compound & space group & system & method & ionization potential [eV] \\
\hline
GaBiO$_{3}$(001) slab & P2$_{1}$/c & 3.8 Å film & r2SCAN & 6.17 \\